At the ωB97X-D3(BJ) level, the reactant complex of the gas-phase ligand exchange ScCl3 + Si(CH3)3(N(CH3)2) → Sc(N(CH3)2)Cl2 + SiCl(CH3)3 (singlet state) shows a d(Si–Cl) for the bond formed by the reaction of 3.86 Å and a Mayer bond order (MBO) of the Si–Cl bond created during the reaction of 0.00.

According to ωB97X-D3(BJ), the transition state of the gas-phase silylation NbCl5 + Si2Cl6 → Nb(SiCl3)Cl4 + SiCl4 (singlet path) has a d(Si–Cl) of the forming bond of 2.13 Å and a forming-bond Si-Cl Mayer BO of 0.91.